Compound; Symmetry; Theory; Remark; Result
Na3LiMn2O6; C2/m, #12; r2SCAN+U; -; average spin moment per Mn atom including induced moments 3 μ_B
La8FeGa2; C2/m, #12; DFT-r2SCAN; -; average spin moment per Fe atom including induced moments 1.67 μ_B
Gd3Cu3Sb4; I-43d, #220; DFT-r2SCAN; -; average spin moment per Gd atom including induced moments 7 μ_B
Zn2TiWO6; R3, #146; r2SCAN+U; -; average spin moment per W atom including induced moments 2 μ_B
Ba2CoRuO6; I4/mmm, #139; DFT-r2SCAN; -; "average spin moment per Co atom including induced moments 3.61 μ_B; average spin moment per Ru atom including induced moments 2.53 μ_B"
CoGe13Si17P; P1, #1; DFT-r2SCAN; -; average spin moment per Co atom including induced moments 1.72 μ_B
AgNi2RuO6; R3, #146; DFT-r2SCAN; -; "average spin moment per Ag atom including induced moments 0.76 μ_B; average spin moment per Ru atom including induced moments 1.83 μ_B"
CuFeAsO6; C2/c, #15; r2SCAN+U; -; "average spin moment per Cu atom including induced moments 1 μ_B; average spin moment per Fe atom including induced moments 3 μ_B"
(NH4)2Co(SO4)2·6H2O; P2_1/c, #14; r2SCAN+U+rVV10; -; average spin moment per Co atom including induced moments 3 μ_B
AgNiScF6; P-31c, #163; r2SCAN+U; -; average spin moment per Ni atom including induced moments 2 μ_B
Li4Mn3V(PO4)4; Pm, #6; r2SCAN+U; -; average spin moment per V atom including induced moments 3 μ_B
ZnNi2O4; I4_1/a, #88; r2SCAN+U; Some of its fitted couplings may be false, so none of these values can be relied on; average spin moment per Ni atom including induced moments 1 μ_B